Simulation summary

Formula	Space group	System	Theory	Remark	Result
monoclinic Y6C2N	C2/m	biaxially strained by +1.5% in the (010) plane	r2SCAN	-	density of states N(E) averaged over approximately EF ± 0.2 eV 0.702 states/eV per atom; total energy per atom referenced to zero strain 4.933 meV per atom; average of the two in-plane principal stresses (tension taken as positive) 2.303 GPa
orthorhombic Mo4CuPt2Ni	Amm2	-	r2SCAN	-	density of states N(E) averaged over approximately EF ± 0.2 eV 0.966 states/eV per atom
orthorhombic Ta3C	Cmcm	-	BLYP	-	density of states N(E) averaged over approximately EF ± 0.2 eV 0.474 states/eV per atom
tetragonal VPt	P4/nmm	-	LDA	-	density of states N(E) averaged over approximately EF ± 0.2 eV 0.856 states/eV per atom; ⟨vF⟩ 3.492 10⁵ m/s
tetragonal Mn2Ir2Co2GaSi	P-4m2	+1.5% biaxial (001) strain at constant perpendicular cell length	HISS	-	density of states N(E) averaged over approximately EF ± 0.2 eV 0.350 states/eV per atom; spin polarization near EF -15.45 %; highest spin moment of any atom 4.102 μB; total energy per atom referenced to zero strain 6.784 meV per atom; average of the two in-plane principal stresses (tension taken as positive) 4.976 GPa
Ca2RhAlO6	C2/m	-	TPSS	-	density of states N(E) averaged over approximately EF ± 0.2 eV 0.407 states/eV per atom; spin polarization near EF -46.56 %; highest spin moment of any atom 0.928 μB
Zr5Ru4Co	P4/mmm	at 9 GPa	r2SCAN	doubtful	density of states N(E) averaged over approximately EF ± 0.2 eV 0.395 states/eV per atom
orthorhombic Sc4P3S	Cmmm	+1.6% biaxial (100) strain at constant perpendicular cell length	HSE06	-	density of states N(E) averaged over approximately EF ± 0.2 eV 0.187 states/eV per atom
tetragonal V3B2	P4/mbm	biaxially strained by +0.8% in the (001) plane	r2SCAN	-	density of states N(E) averaged over approximately EF ± 0.2 eV 0.366 states/eV per atom; total energy per atom referenced to zero strain 2.336 meV per atom; average of the two in-plane principal stresses (tension taken as positive) 4.648 GPa
tetragonal HfCo2Ni2In3	P-4m2	-	PBEsol	-	density of states N(E) averaged over approximately EF ± 0.2 eV 0.812 states/eV per atom; spin polarization near EF -16.12 %; highest spin moment of any atom 0.403 μB
Hf2CSe MAX phase	-	-	WC	-	density of states N(E) averaged over approximately EF ± 0.2 eV 0.175 states/eV per atom
cubic Cr	Im-3m	+6.75% [001]/[110] shear strain	PBEsol	-	density of states N(E) averaged over approximately EF ± 0.2 eV 0.708 states/eV per atom; ⟨vF⟩ 5.293 10⁵ m/s; total energy per atom referenced to zero strain 17.04 meV per atom; shear stress σs 7.302 GPa
orthorhombic Lu2ZnNi2	Immm	-	r2SCAN+SOC	-	density of states N(E) averaged over approximately EF ± 0.2 eV 0.556 states/eV per atom
NbMn4Co	F-43m	-	GAM	-	density of states N(E) averaged over approximately EF ± 0.2 eV 0.824 states/eV per atom; spin polarization near EF 8.76 %; highest spin moment of any atom 2.386 μB
orthorhombic HfZrCuNiSn4	Pmm2	-	PBEsol	-	density of states N(E) averaged over approximately EF ± 0.2 eV 0.544 states/eV per atom
monoclinic MnFe3PtNi3	Cm	+3.6% [010]/[001] shear strain	r2SCAN	not the ground state	density of states N(E) averaged over approximately EF ± 0.2 eV 0.868 states/eV per atom; spin polarization near EF -65.96 %; highest spin moment of any atom 3.704 μB